Co3Ru6Mo [P3m1, trigonal]
functional: DFT (r2SCAN)
a: 2.685 Å
c lattice constant: 20.92 Å
crystal density: 11.18 g/cm³
mean nearest-neighbor separation: 2.568 Å
minimum distance from Ru to its nearest neighbors: 2.558 Å
longest Ru–X distance (X = first-shell neighbor): 2.685 Å

Y4Sb3Se [Pmm2, orthorhombic]
functional: PET-OMAD-S (machine-learned potential)
E_form: -1.29 eV/atom

Zn4Zr3Si2 [P-62m, hexagonal]
functional: OFR2
density of states N(E) averaged over approximately EF ± 0.2 eV: 0.688 states/eV per atom

Pd3Se2 [Cmcm, orthorhombic]
functional: PET-OMat-S (machine-learned potential)
Hill shear modulus: 27.40 GPa
isotropic Young's modulus in the Voigt–Reuss–Hill (VRH) scheme: 76.07 GPa
Poisson's ratio (Voigt–Reuss–Hill average): 0.388
longitudinal sound velocity vl (polycrystalline): 4.077 km s⁻¹
polycrystalline transverse sound velocity: 1.743 km s⁻¹
Debye temperature from elastic constants: 225.6 K